At the DFT (r2SCAN) level, the Al_Ga defect (site 6 of 6) in Ga6NP2As3 [No. 6] (1 in every 12 substituted) shows a unit cell dimension a of 6.630 angstrom, a b of 3.832 angstrom, a c-axis length of 9.343 angstrom, a mean dopant–neighbour distance over the 4 closest atoms of 2.369 angstrom and a ΔV_atom/V_atom of 0.124 %. According to DFT (r2SCAN), the Cr_Re defect in ReNaF6 [No. 225] (1 in every 4 substituted) has a unit cell dimension a of 8.248 angstrom and a ΔV_atom/V_atom of -2.015 %. At the DFT (PBEsol) level, the Y_Ce defect in Ni4MnCe [No. 216] (1 in every 4 substituted) shows a unit cell dimension a of 6.840 angstrom, a mean dopant–neighbour distance over the 16 closest atoms of 2.867 angstrom and a ΔV_atom/V_atom of -0.240 %. According to DFT (r2SCAN), Rh substituting for Co in B2 CoFe [Pm-3m] (1 in 16) has a unit cell dimension a of 2.847 angstrom, a mean dopant–neighbour distance over the 8 closest atoms of 2.516 angstrom and a ΔV_atom/V_atom of 1.273 %. At the DFT (r2SCAN) level, the Zn_Pd defect (14-fold site) in In3AuPd5 [No. 193] (1 in every 20 substituted) shows a unit cell dimension a of 7.914 angstrom, a c-axis length of 5.618 angstrom, a mean dopant–neighbour distance over the 14 closest atoms of 2.929 angstrom and a ΔV_atom/V_atom of -0.395 %. According to DFT (PBEsol), the S_Cl defect in a sheet of WO2Cl2 (dopant: S, 25%) has a unit cell dimension a of 3.815 angstrom, a b of 7.698 angstrom, a thickness excluding van der Waals radii of 4.588 angstrom, an average distance from the impurity site to its closest neighbour of 2.345 angstrom and an areal strain based on area per atom of -0.452 %. At the DFT (r2SCAN) level, the Ca_Mg defect (site 3 of 3) in InMg5 [No. 12] (1 in every 45 substituted) shows a unit cell dimension a of 13.27 angstrom, a b of 4.515 angstrom, a c-axis length of 4.539 angstrom, a mean dopant–neighbour distance over the 12 closest atoms of 3.269 angstrom and a ΔV_atom/V_atom of 1.200 %. According to DFT (r2SCAN), Ti3Ir2NiInAl2 [Amm2] has a unit cell dimension a of 3.046 angstrom, a b of 12.51 angstrom and a c-axis length of 7.229 angstrom. According to DFT (r2SCAN), HfTiMoSi6 [P2] has a unit cell dimension a of 4.757 angstrom, a b of 6.561 angstrom and a c-axis length of 4.765 angstrom. According to DFT (PBEsol), a thin film exposing the (100) face of RuB2 (roughly 10 angstroms thick) has a unit cell dimension a of 4.024 angstrom, a b of 4.625 angstrom, an average distance from each atom to its closest neighbor of 1.896 angstrom and a thickness excluding van der Waals radii of 8.428 angstrom. At the DFT (r2SCAN) level, FeVTa2 [No. 225] shows a unit cell dimension a of 6.160 angstrom, a theoretical density of 13.32 g/cc, an average distance from each atom to its closest neighbor of 2.667 angstrom and a shortest nearest-neighbor distance of 2.667 angstrom. At the DFT (r2SCAN) level, the Ti_Mo defect in rhombohedral MoB2 (1 in every 8 substituted) shows a unit cell dimension a of 3.009 angstrom, a c-axis length of 20.93 angstrom, a mean dopant–neighbour distance over the 10 closest atoms of 2.337 angstrom and a ΔV_atom/V_atom of -0.051 %. At the DFT (r2SCAN) level, the Br_S defect in GaCdAsS [No. 160] (1 in every 13 substituted) shows a unit cell dimension a of 4.071 angstrom, a c-axis length of 20.32 angstrom, a mean dopant–neighbour distance over the 4 closest atoms of 2.807 angstrom and a ΔV_atom/V_atom of 1.683 %. At the DFT (r2SCAN) level, AlPdPt [No. 62] shows a unit cell dimension a of 5.408 angstrom, a b of 4.077 angstrom and a c-axis length of 7.866 angstrom. According to DFT (r2SCAN), the Ga_Al defect in AlCu3Ag4 [No. 156] (1 in every 4 substituted) has a unit cell dimension a of 2.804 angstrom, a c-axis length of 17.70 angstrom, a mean dopant–neighbour distance over the 12 closest atoms of 2.816 angstrom and a ΔV_atom/V_atom of 0.121 %. According to DFT (r2SCAN), HfSc2B6 [No. 191] has a unit cell dimension a of 5.438 angstrom, a c-axis length of 3.505 angstrom, a theoretical density of 6.165 g/cc, an average distance from each atom to its closest neighbor of 2.046 angstrom and a shortest nearest-neighbor distance of 1.809 angstrom.